{"compound": "NH₂/NH-terminated β-Si₃N₄(0001) (6.0 NH₂ nm⁻², 6.0 NH nm⁻²)", "system": "band of the C-C stretch of CH bonded to two C and Hf (the higher in wavenumber of 2 such; 2 modes per cell) at the reacting site after the step N-H* + HfCp(NMe2)3 → N-Hf(C5H5)(NMe2)2* + HNMe2, 1.5 nm² cell", "method": "rev-vdW-DF2", "remark": "such values missed their lab check in r2SCAN+rVV10; the product may have lower forms", "harmonic wavenumber (intensity-weighted mean) [cm-1]": 1362}
{"compound": "anatase TiO₂:Sn (1 Sn_Ti per 8 f.u.)", "system": "stress-free, space group P-42m, the ideal anatase cell's axes a ≤ b, single domain at 0 K and fixed strain", "method": "r2SCAN+rVV10 with PBEsol's Born charges and ε∞", "remark": "this method missed its lab check", "mean static permittivity": 44.7, "static permittivity along a": 55.1, "static permittivity along b": 55.1, "static permittivity along c": 23.8}
{"compound": "bare Cu(111)", "system": "reaction AlMe2(OiPr) → AlMe(OiPr)* + Me* (AlMe2(OiPr) = isopropoxodimethylaluminium) at a full inhibitor layer of acetic acid (bound by AcOH → C2H3O2* + ½ H2; 6.7 per nm²), 1.48 nm² cell, gas at 10 Pa", "method": "transition-state theory on optB88-vdW//r2SCAN+rVV10", "remark": "not checked against measurements; a higher saddle may lie on the way; an unconfirmed saddle; the inhibitors move aside, over an unknown barrier; with estimated vibrations", "log10 of the net rate per site in s⁻¹, ignoring competing reactions (150 °C)": -8.0, "log10 of the net rate per site in s⁻¹, ignoring competing reactions (250 °C)": -6.8, "log10 of the net rate per site in s⁻¹, ignoring competing reactions (350 °C)": -6.0}
{"compound": "one Co atom on free-standing monolayer h-BN with a single B vacancy, at 2% biaxial tension", "method": "rev-vdW-DF2 on r2SCAN+rVV10 geometries", "remark": "not checked against measurements; leaving the opening costs more", "barrier to pass through the sheet from where it lands [eV]": 0.55}